Simulation summary

According to r²SCAN, the hexagonal Ag₂Ti(101̄1) surface (P6/mmm) (8.9 Å thick layer) has a vacuum work function of 4.38 eV.

At the PBEsol level, the orthorhombic Ga₈Cu₃Pd₂(0 1 0) surface (Cmmm) (6.1 Å thick layer) shows a vacuum work function of 4.56 eV.

According to r²SCAN, a (100) film of GaPd₂Y (thickness ≈ 7 Å, Al substituted for the outermost Ga) has a vacuum work function of 4.31 eV.

According to HSE06, the tetragonal Rh₄ZrSc₅(1 1 0) surface (P4/mmm) (4.5 Å thick layer) has a vacuum work function of 3.69 eV.

According to SCAN+rVV10, the orthorhombic Al₅Ir₆Zr(0 1 0) surface (Cmmm) (12.5 Å thick layer) has a vacuum work function of 5.25 eV.

According to HSE06, the (010) surface of NiAu5Cu6 (Cmmm) (11.7 Å film) has a vacuum work function of 4.68 eV.

According to r²SCAN, the tetragonal InAgAuPd(1 0 0) surface (I4̄m2) (6.2 Å thick layer) has a vacuum work function of 4.42 eV.

At the PBEsol level, the trigonal Sn₆PtSr₂(0001) surface (P3̄m1) (12.0 Å thick layer) (remark: doubtful: the cells may differ in a second way, such as a distortion that only some of them made, so their differences needn't come from the stated change) shows a vacuum work function of 4.38 eV.

At the LDA level, the trigonal Cu₃AgTi₂(112̄0) surface (P3m1) (8.1 Å thick layer) shows a vacuum work function of 4.18 eV.

According to N12, a (11-20) film of Al₄Ni₂RhIr (thickness ≈ 8 Å, indexed as {110} in the underlying cubic cell, Ag substituted for the outermost Al) has a vacuum work function of 4.43 eV.

According to PBEsol, the (10-10) surface of Sc3Ir2In3 (P-62m) (12.8 Å film) has a vacuum work function of 3.54 eV.

According to PBEsol, the (110) surface of ScPt2Zn (P4/mmm) (7.0 Å film) has a vacuum work function of 4.46 eV.

According to r²SCAN, the monoclinic RaN₂(0 1 0) surface (C2/c) (6.7 Å thick layer) has a vacuum work function of 1.65 eV.

At the r²SCAN level, the (100) surface of SrCa2Pd2 (P4/mbm) (7.9 Å film) shows a vacuum work function of 2.43 eV.

According to PBEsol, a (10-11) film of Ga₂Fe₃ (thickness ≈ 8 Å, Cu substituted for the outermost Fe) has a vacuum work function of 4.49 eV.

According to HISS, the monoclinic MoTa(1 0 0) surface (C2/m) (15.9 Å thick layer) has a vacuum work function of 3.89 eV.

At the vdW-DF-cx level, a neutral Sn vacancy (site 2 of 2) in a sheet of NbSn3S8 (36-atom cell) shows a vacuum work function of 6.32 eV.

At the vdW-DF2 level, the orthorhombic ZnCo₂Sc₂(1 0 0) surface (Immm) (7.9 Å thick layer) shows a vacuum work function of 3.55 eV.

At the PBEsol+SOC level, the L12 PdCo₃(1 1 1) surface (4.1 Å thick layer) shows a vacuum work function of 5.10 eV.

At the LDA level, the tetragonal ZnAgHf(1 1 0) surface (I4mm) (10.8 Å thick layer) shows a vacuum work function of 4.37 eV.

According to BEEF-vdW, the orthorhombic Fe₅As(0 1 0) surface (Cmmm) (17.8 Å thick layer) has a vacuum work function of 5.19 eV.

At the PBEsol level, the tetragonal Zn₄Pt₅Sc(1 1 0) surface (P4/mmm) (6.1 Å thick layer) shows a vacuum work function of 4.56 eV.

According to PBEsol, the orthorhombic In₂Ca₂SrGe(0 1 0) surface (Cmcm) (5.8 Å thick layer) has a vacuum work function of 2.83 eV.

According to BEEF-vdW, the tetragonal Ga₂TiZr₂(1 0 0) surface (P4/mbm) (7.0 Å thick layer) has a vacuum work function of 3.99 eV.